We ran GGA-PBE on NaCoS2 [P-3m1] and found that its net magnetic moment μ is 0.00 μB per atom.

We ran BEEF-vdW on Ga5CoHf [P4/mmm, No. 123] and found that its net magnetic moment μ is 0.00 μB per atom.

We ran r2SCAN meta-GGA on ZnNiLaGe2 [I4mm, No. 107] and found that its net magnetic moment μ is 0.00 μB per atom.

We ran r2SCAN meta-GGA on PdRuGd2 [Fm-3m, No. 225] and found that its net magnetic moment μ is 3.54 μB per atom.